Formula & Space group & Functional & Remark & Effective mass of electrons [m_0] \\
\hline
tetragonal Cu$_{2}$CoBr$_{4}$ & I$\bar{4}$2m & PBEsol & doubtful: two programs disagree under PBEsol & 6.74 \\
orthorhombic GaAlB$_{2}$As$_{4}$ & Amm2 & r²SCAN & - & 0.23 \\